Computed values

| Crystal | Space group | Case | Method | Remark | Result |
|---|---|---|---|---|---|
| HgZn₂SeTe₂ | Imm2 | - | rSCAN | - | hole effective mass (harmonic mean over directions) 0.152 m₀ |
| Mg₂PbSnS₄ | Pmm2 | - | r2SCAN+rVV10 | - | electron effective mass m* 0.28 m₀ |
| BaSr3S4 | Cmmm | - | PBEsol | - | hole effective mass (harmonic mean over directions) 0.515 m₀; polycrystalline shear modulus in the Voigt-Reuss-Hill approximation 31.73 GPa; isotropic Young's modulus in the Voigt–Reuss–Hill (VRH) scheme 78.89 GPa; VRH Poisson's ratio 0.243; polycrystalline longitudinal sound velocity 4.877 km s⁻¹ |
| GaAlNAs | R3m | - | PET-OMAD-S (machine-learned potential) | - | volume 16 Å3/atom |
| MgCdO₂ | R3m | - | LAK | doubtful | hole effective mass (harmonic mean over directions) 0.862 m₀ |
| Sc₂InAlN₄ | C2/m | -0.8% strain applied along the [100] axis | HSE06 | - | theoretical band gap 2.8 eV |
| Ti₂Ag₃ | C2/m | - | SOGGA | - | volume 16 Å3/atom |
| Li₂CdSnS₃Se | Cm | - | evGW0@r2SCAN | - | theoretical band gap 3.3 eV |
| Rb₆OTe₂ | P-3m1 | - | PBEsol+D4 | - | electron effective mass m* 0.25 m₀ |
| Ru₃RhSn₈ | P422 | - | HSE06 | - | electronic density of states near the Fermi level (within about 0.4 eV) 0.397 states/eV per atom; highest phonon frequency at q = 0 for the cell used in the calculation 243.1 cm-1; mixing energy relative to RuSn₂ and RhSn₂ in the I4/mcm structure -3.024 meV per atom |
| Hf₂Mn₃Fe | R-3m | +1% strain applied along the [0001] axis | r2SCAN | doubtful | applied uniaxial stress (σ > 0 for tension) 2.314 GPa |
| MnZnCl2 | C2/m | - | HISS | - | volume 30 Å3/atom |